Computed values

[HSE06 ΔSCF on r²SCAN geometries] amorphous InGaZnO4, Zn atom (neighbours O at 1.95, 1.99, 2.05 and 2.13 Å; H at 1.69 Å; nearest metal Ga at 2.89 Å; 1.69 Å from the defect) at interstitial H (charge -1; as H on metal; nearest metals Zn at 1.7 Å, In at 1.8 Å, Ga at 2.9 Å, Zn at 3.0 Å and In at 3.2 Å) (remark: not checked against measurements; a learned potential made the glass; usually not the lowest form at this charge; includes a lasting rearrangement of the glass; without the cell's charged background, about 0.2 eV higher per unit of positive charge): EB(Zn 2p) − ⟨EB(Zn 2p, defect-free film)⟩ = -0.49 eV